crystal  space group  method  result
V4MnFe3  P-4m2  r²SCAN  V/N 12.6 Å³/atom
Fe14O21·2H2O  C2  r2SCAN+U+rVV10  total magnetic moment per atom 0.00 μB/atom